{"formula": "SiH2CH3 adsorbed on Si-terminated PtSi(011) (axes b < a < c) precovered with 5.1 F per nm²", "case": "surface cell area 1.58 nm²", "xc": "RPBE//rev-vdW-DF2", "remark": "the same calculation in rev-vdW-DF2 missed its lab check on clean surfaces", "formation energy (against CH4(g), SiH4(g) and H2(g)) [eV]": 0.69, "change in adsorption energy from the clean surface (positive if weaker) [eV]": 0.92}
{"formula": "Cl interstitial in amorphous In-Ga-Zn-O (In:Ga:Zn = 2:1:1)", "case": "at a site where it rests at charge -1 as a chloride ion, with Cl bonded to Ga at 2.49 Å, In at 2.68 Å, In at 2.74 Å, In at 2.93 Å, Fermi level at the conduction band minimum, against ½Cl2", "xc": "HISS", "remark": "a learned potential made the glass; not checked against measurements; one site in one model; includes a lasting rearrangement of the glass", "formation energy (charge -1) [eV]": -0.88}
{"formula": "interstitial O in amorphous In-Ga-O with an In/Ga atomic ratio of 1/5", "case": "at a site where it rests at charge 0 as a peroxide ion, with O bonded to Ga at 1.87 Å, Ga at 2.12 Å, and O bonded to Ga at 1.89 Å, Fermi level at the conduction band minimum, against ½O2", "xc": "DD-PBE0", "remark": "a learned potential made the glass; not checked against measurements, and a related check on crystals missed; one site in one model; includes a lasting rearrangement of the glass", "formation energy (charge -2) [eV]": -2.93}
{"formula": "O interstitial close to the Ge(001)/HfO2 interface", "case": "1.1 Å into the Ge from interface 1, the upper (001) face of Ge against HfO2, bonded to 2 Ge at charge +2, bonded to 1 Ge + 1 Hf at charge -2, Fermi level at the VBM of Ge, against O2 molecules", "xc": "HISS", "remark": "one site in one model; includes a wider rearrangement of the stack; its rebonding leaves an atom further out short of a bond; not converged with the cell's size; its depth differs with its charge; not checked against measurements", "formation energy (charge -1) [eV]": -0.62, "formation energy (charge -2) [eV]": 0.05}
{"formula": "Cu(CH3NC(CH3)NCH2) adsorbed on Al/Cu-terminated η2-CuAl(001) (axes b < c < a)", "xc": "r²SCAN+rVV10//rev-vdW-DF2", "remark": "the same calculation in rev-vdW-DF2 missed its lab check", "formation energy (against Cu(s), CH4(g), NH3(g) and H2(g)) [eV]": 3.85}
{"formula": "interstitial O near the SiO2/(001) Si interface stretched biaxially by 1.5%", "case": "5.1 Å into the amorphous SiO2 from interface 2, bonded to 1 O + 1 Si at charge 0, bonded to 2 Si at charge -2, Fermi level at the VBM of Si, against O2 molecules", "xc": "hybrid DFT (HSE06)", "remark": "one site in one model; the defect moves or rebonds away from this site; its depth differs with its charge; not checked against measurements", "formation energy (charge -1) [eV]": 1.56}
{"formula": "CH3CH2CH2CH2 adsorbed on the Al/Ru termination of RuAl(110)", "xc": "r²SCAN+rVV10//rev-vdW-DF2", "remark": "the same calculation in rev-vdW-DF2 missed its lab check; the slab's lower magnetic state isn't used", "formation energy (against CH4(g) and H2(g)) [eV]": 1.92}
{"formula": "H_i near the interfaces of the Hf0.5Zr0.5O2/SiO2/Si(001) stack", "case": "0.7 Å into the amorphous SiO2 from interface 2, the first interface of SiO2 with Hf0.5Zr0.5O2, bonded to 1 O at charge +1, bonded to 1 Hf + 1 Zr at charge -1, Fermi level at the VBM of Si, against H2 molecules", "xc": "HISS", "remark": "one site in one model; not checked against measurements", "formation energy (charge +1) [eV]": -0.46}
{"formula": "Hf_Si defect near the orthorhombic Hf0.5Zr0.5O2(100)/amorphous SiO2 interface", "case": "2.1 Å into the amorphous SiO2 from interface 2, at a site bonded to 4 O, Fermi level at the VBM of orthorhombic Hf0.5Zr0.5O2, against hcp Hf and Si", "xc": "DFT (r2SCAN)", "remark": "one site in one model; includes a wider rearrangement of the stack; not converged with the cell's size; its depth differs with its charge; not checked against measurements", "formation energy (charge +3) [eV]": -3.33}
{"formula": "CNH2* on Al-terminated NiAl(100)", "xc": "r²SCAN+rVV10//rev-vdW-DF2", "remark": "the same calculation in rev-vdW-DF2 missed its lab check", "formation energy (against CH4(g), NH3(g) and H2(g)) [eV]": 1.43}
{"formula": "C2H5 on Cp-precovered Rh(111) (1.9 Cp/nm²)", "case": "surface cell area 1.57 nm²", "xc": "rev-vdW-DF2", "remark": "this method missed its lab check on clean surfaces", "formation energy (against CH4(g) and H2(g)) [eV]": 0.98}
{"formula": "SiH2I on the Co/Si-terminated (100) facet of CoSi after preadsorption of 1.9 Cp rings per nm²", "case": "surface cell area 1.56 nm²", "xc": "r²SCAN+rVV10//rev-vdW-DF2", "remark": "the same calculation in rev-vdW-DF2 missed its lab check on clean surfaces; the slab's lower magnetic state isn't used", "formation energy (against SiH4(g), HI(g) and H2(g)) [eV]": -2.89}
{"formula": "oxygen interstitial close to the amorphous ZrO2/amorphous Al2O3 interface", "case": "5.3 Å into a-ZrO2 from interface 1, 3 Zr neighbours at q = +2, 3 Zr neighbours at q = -2, EF = E_VBM(a-ZrO2), vs. O2 molecules", "xc": "DFT (r2SCAN)", "remark": "one site in one model; its depth differs with its charge; not checked against measurements", "formation energy (charge +1) [eV]": 0.32, "formation energy (charge -1) [eV]": 1.68}
{"formula": "Ga_Si near the SiO2/Al0.25Ga0.75N polar-face interfaces", "case": "1.2 Å into the amorphous SiO2 from interface 2, the N face, (000-1), of Al0.25Ga0.75N against SiO2, at a site bonded to 1 N + 3 O, Fermi level at the VBM of Al0.25Ga0.75N, against α-Ga and Si", "xc": "hybrid DFT (HSE06)", "remark": "one site in one model; includes a wider rearrangement of the stack; a hybrid's energy for a metal is a doubtful reference; not checked against measurements", "formation energy (charge +1) [eV]": 1.87}
{"formula": "Zr(cyclo[C(CH3)CHCCHCH])(MeCp) adsorbed on Al-terminated D023-ZrAl3(110)", "xc": "rev-vdW-DF2", "remark": "this method missed its lab check; an adsorbate's ring lies on the surface, and has nearly left its metal", "formation energy (against Zr(s), CH4(g) and H2(g)) [eV]": 9.52}
{"formula": "RhF2/RhAl(110) adsorption system (Al/Rh-terminated, 5.9 Al(CH3)/nm² preadsorbed)", "case": "surface cell area 1.01 nm²", "xc": "rev-vdW-DF2", "remark": "this method missed its lab check on clean surfaces; the layer rearranges into a higher form than its reference, and a lower one may exist", "formation energy (against Rh(s), HF(g) and H2(g)) [eV]": 0.32, "change in adsorption energy from the clean surface (positive if weaker) [eV]": 0.56}
{"formula": "H_i near the interface between amorphous SiO2 and β-Ga2O3(010)", "case": "0.0 Å into the β-Ga2O3 from interface 2, bonded to 1 O at charge +1, bonded to 1 Ga at charge -1, Fermi level at the VBM of β-Ga2O3, against H2 molecules", "xc": "hybrid DFT (HSE06)", "remark": "one site in one model; the H stays a proton, with its electrons on the stack's own atoms; not checked against measurements", "formation energy (charge 0) [eV]": -0.59}
{"formula": "an In vacancy near the interface of pseudomorphic In0.5Ga0.5As on InP(001)", "case": "8.1 Å into the In0.5Ga0.5As from interface 1, at a site bonded to 4 As, Fermi level at the VBM of In0.5Ga0.5As, against tetragonal In", "xc": "hybrid DFT (HSE06)", "remark": "one site in one model; the defect moves or rebonds away from this site; a hybrid's energy for a metal is a doubtful reference; not checked against measurements", "formation energy (charge +3) [eV]": 2.77, "formation energy (charge +2) [eV]": 3.04, "formation energy (charge 0) [eV]": 3.63}
{"formula": "interstitial H near the Al2O3/InP(001) interface, the InP being In-terminated", "case": "1.5 Å into the InP from interface 2, the lower cation-terminated (001) face of InP against Al2O3, bonded to 1 P at charge +1, bonded to 2 In at charge -1, Fermi level at the VBM of InP, against H2 molecules", "xc": "HISS", "remark": "one site in one model; not checked against measurements", "formation energy (charge +1) [eV]": -0.91, "formation energy (charge 0) [eV]": 1.15, "formation energy (charge -1) [eV]": 2.90}
{"formula": "CH3CHOH on Cp-precovered Ir(111) (1.9 Cp/nm²)", "case": "surface cell area 1.61 nm²", "xc": "rev-vdW-DF2", "remark": "this method missed its lab check on clean surfaces; the layer has a lower arrangement that the search missed", "formation energy (against CH4(g), H2O(g) and H2(g)) [eV]": 1.29}
{"formula": "H_i near the interface of In0.5Ga0.5P grown pseudomorphically on GaAs(001)", "case": "4.2 Å into the GaAs from interface 1, bonded to 1 As + 1 Ga at charge +1, bonded to 1 Ga at charge -1, Fermi level at the VBM of GaAs, against H2 molecules", "xc": "HISS", "remark": "one site in one model; not checked against measurements", "formation energy (charge +1) [eV]": 0.64, "formation energy (charge 0) [eV]": 2.05, "formation energy (charge -1) [eV]": 2.71}
{"formula": "interstitial O near SiO2 on Si-strained Si0.75Ge0.25(110)", "case": "0.3 Å into the amorphous SiO2 from interface 1, bonded to 2 Si at charge 0, Fermi level at the VBM of Si0.75Ge0.25, against O2 molecules", "xc": "DFT (r2SCAN)", "remark": "one site in one model; the defect moves or rebonds away from this site; not checked against measurements", "formation energy (charge 0) [eV]": -3.51}
{"formula": "an interstitial O2 molecule in amorphous In-Ga-Zn oxide (In:Ga:Zn = 3:1:1)", "case": "at a site beside a void where it rests at charge 0 as a triplet O2 molecule, with O bonded to no metal, and O bonded to no metal, Fermi level at the conduction band minimum, against O2 gas", "xc": "HSE06 (relaxed in HSE06)", "remark": "a learned potential made the glass; not checked against measurements, and a related check on crystals missed; without dispersion; one site in one model; includes a lasting rearrangement of the glass", "formation energy (charge -2) [eV]": 0.09}
{"formula": "Cp adsorbed on Ni-terminated δ-Ni2Si(100) (axes b < a < c) precovered with 15.3 Si per nm²", "case": "1.05 nm² cell", "xc": "r²SCAN+rVV10//rev-vdW-DF2", "remark": "the same calculation in rev-vdW-DF2 missed its lab check on clean surfaces", "formation energy (against CH4(g) and H2(g)) [eV]": 6.03, "change in adsorption energy from the clean surface (positive if weaker) [eV]": 0.92}